layer of atomic O on the Al/Ni-terminated NiAl(110) surface, 10.0 × 10¹⁴ O atoms/cm²
functional: RPBE on rescaled rev-vdW-DF2 geometries
remark: the same calculation in rev-vdW-DF2 missed its lab check on pure metals
mean adsorption energy per O atom (O taken from gaseous H2O minus H2, negative if exothermic): -0.69 eV